With a learned potential, on a structure that the potential relaxed and DFT didn't, we obtain for Ga₆Ho₂Os (Fm3̄m, #225) an equilibrium volume V0 from ML force field relaxation only (no DFT relaxation) of 18.29 Å^3/atom, an energy of formation ΔEf from a machine-learned interatomic potential at the geometry optimized with that potential rather than DFT of -0.545 eV/atom and a ΔE_MLIP vs. competing phases (MLIP-relaxed, not DFT-relaxed) of 45 meV atom⁻¹.
With rev-vdW-DF2, we obtain for Ag₂Cl₃K₅Se₂ (P3̄m1, #164) a theoretical density of 3.21 g/cm³ and a decomposition energy (negative if stable) of 4 meV atom⁻¹.
Calculations on F₆MnTc (P2/c, #13) (element: Mn) with r2SCAN+U+V (U and V by linear response) yield a maximum local magnetic moment (r2SCAN+U+V) of 4.13 μB.
With PBE, we obtain for IrTe (P6₃/mmc, #194) a theoretical density of 12.82 g/cm³, a decomposition energy (negative if stable) of 311 meV atom⁻¹, a cohesion energy of 4.77 eV/atom and a DOS at EF of 0.54 per eV per atom.
Calculations on EuPt₂ (P6₃/mmc, #194) with r2SCAN yield a shear modulus G of 54 GPa and an elastic modulus (E) of 144 GPa.
With r2SCAN, we obtain for Al₅MoTi₄ (P4/mmm, #123) a ΔHf of -0.4 eV/atom.
Calculations on BeCZr (P6̄m2, #187) with PBEsol yield a volume of 10 Å^3/atom.
Calculations on IPb₂Pt (R3̄m, #166) with r2SCAN yield a total magnetic moment per atom of 0.0 μB/atom.
With r2SCANh, we obtain for NiS₆Ta₃ (P6₃/mcm, #193) a largest local moment of 1.38 μB, a spontaneous magnetization of 0.09 T and an energy advantage of parallel spin alignment over the best alternative arrangement of 55 meV per magnetic atom.
Calculations on P₂Se₆Sn (R3, #146) with HSE06 yield a computed electronic band gap of 1.2 eV.
With r2SCAN, we obtain for BiNbO4 (Pnna) a total magnetic moment per atom of 0.0 μB/atom.
With HSE06, we obtain for PaF5 (P4/nbm) a computed electronic band gap of 5.4 eV.
Calculations on NiFeCrO4 (Imma) with r2SCAN+U yield a total magnetic moment per atom of 0.0 μB/atom. Experiment gives NiFeCrO4 (Fd-3m) a saturation moment per atom of 0.1 μB (per formula unit, saturation at 0 K, neutron diffraction).
With r2SCAN, we obtain for AgCrS₂ (R3̄m, #166) a computed min. direct gap of 1.69 eV.
Calculations on BiCuO₂ (P4/nmm, #129) with HSE06 yield a volume of 13 Å^3/atom.
Calculations on LiInI4 (I-4) with r2SCAN+rVV10 yield a ΔHf of -0.9 eV/atom.